DFT results

Formula & Space group & Case & Method & Seebeck coefficient at 600 K and a hole concentration of 10¹⁹ cm⁻³ in the constant relaxation time approximation [uV/K] & m*$_{cond}$ (10¹⁹ holes/cm³, 600 K) [m_0] & N$_v$*K* (p-type, 10¹⁹ cm⁻³, 600 K) & Maximum p-type power factor at 600 K (τ = 10 fs) [μW/(cm K²)] & (S²σ)_max for hole doping along the highest-PF axis (CRTA, τ = 10 fs, T = 600 K) [μW/(cm K²)] & Ratio of the maximum p-type power factor along the best axis to the worst-axis power factor at the same carrier concentration and 600 K \\
\hline
Sr$_4$PtAs$_2$ & I$\bar{4}$2d, no. 122 & temperature: 600, bands: hse06, doping: 19 & Boltzmann transport at a constant relaxation time (r2SCAN's bands fitted to HSE06's, with spin-orbit coupling) & 506 & 2.30 & 1.2 & 16.1 & 16.8 & 1.1 \\
BiSb$_3$Te$_6$ & R$\bar{3}$m, no. 166 & temperature: 600, bands: hse06, doping: 19 & Boltzmann transport at a constant relaxation time (r2SCAN's bands fitted to HSE06's, with spin-orbit coupling) & 201 & 0.20 & 8.7 & 39.6 & 44.9 & 1.5 \\
Pb$_4$MgSe$_5$ & C2/m, no. 12 & temperature: 600, bands: hse06, doping: 19 & Boltzmann transport at a constant relaxation time (r2SCAN's bands fitted to HSE06's, with spin-orbit coupling) & 255 & 0.21 & 2.2 & 12.3 & 34.0 & 5.7 \\